Task: estimate the DD-PBE0 on HSE06 geometries result for Au on Hf's site in monoclinic HfO2 [P21/c] (charge +2, spin 1/2, about C1 symmetry, nucleus: Hf with 7 O at 2.02 to 2.24 Å, 2.15 Å from the atom with the most spin) (remark: the isotropic part lacks core polarization).
Answer: ¹⁷⁷Hf isotropic hyperfine parameter a$_{iso}$ -17.7 MHz and ¹⁷⁷Hf dipolar HFC A$_{dip}$ (A∥ = A$_{iso}$ + 2A_dip) -0.61 MHz